At the r²SCAN+rVV10 level, SnF4 in I41/a shows an energy of formation of -2.67 eV per atom. Measurements on SnF4 (I4/mmm) find a formation enthalpy of -1188 kJ/mol (298.15 K).
At the r2SCAN meta-GGA level, GdCu4Au in F-43m shows an energy of formation of -0.31 eV per atom.
According to DFT (PBE), Rb2NiFeO4 in I-4 has an energy of formation of -1.27 eV per atom.
According to r2SCAN meta-GGA, KCa3OsO6 in R-3c has an energy of formation of -2.37 eV per atom.
At the DFT (PBEsol) level, Y2Fe3Co in P63/mmc shows an energy of formation of -0.08 eV per atom.
At the HSEsol level, LiSrAs in P-6m2 shows an energy of formation of -1.08 eV per atom.
At the r²SCAN+rVV10 level, Al3PS3 in R-3m shows an energy of formation of -1.05 eV per atom.
According to HSEsol, BaMg4GeSb2 in R3m has an energy of formation of -0.60 eV per atom.